Calculated properties

formula	case	theory	remark	shortest distance from the molecule's O to the surface's W [Å]	shortest distance from the molecule's H to the surface's O [Å]	net Bader charge of the adsorbed molecule [e]
bare W(110)	H2O adsorbed on a full inhibitor layer of methanesulfonic acid (bound by MeSO3H → CH3SO3* + ½ H2; 6.1 per nm²), 1.48 nm² cell	r2SCAN+rVV10	includes a rearrangement of the surface	2.14	1.86	0.07